{"compound": "Sr₄CoFeO₈", "space_group": "Cmmm, no. 65", "method": "r²SCAN+U", "m(Co) [μB]": 2.80, "m(Fe) [μB]": 3.04}
{"compound": "BaCdSbI", "space_group": "R-3m, no. 166", "method": "r²SCAN+rVV10", "average volume of barium atoms by Bader partitioning [Å^3]": 29.0, "average volume of cadmium atoms by Bader partitioning [Å^3]": 25.4, "average volume of antimony atoms by Bader partitioning [Å^3]": 42.1, "average volume of iodine atoms by Bader partitioning [Å^3]": 56.6}
{"compound": "CsBiSnCl₆", "space_group": "P312, no. 149", "method": "r²SCAN+rVV10", "absolute value of eQV_zz/h at the bismuth nucleus [MHz]": 0.539, "maximum bismuth nuclear quadrupole resonance (NQR) frequency [MHz]": 0.090, "Vzz(Sn) [×10²¹ V/m²]": 1.00, "ηQ(Sn)": 0.00, "Vzz(Cl) [×10²¹ V/m²]": -6.97, "ηQ(Cl)": 0.98}
{"compound": "La₂Fe₂I", "space_group": "P6₃/mmc, no. 194", "method": "r²SCAN+rVV10", "imaginary part of the interband dielectric function at 3 eV": 11, "imaginary part of the interband dielectric function at 5 eV": 5.9}